formula; space group; method; E_form [eV/atom]
RuNb2Ta2; #139; PET-MAD-S 1.6 (machine-learned potential); -0.19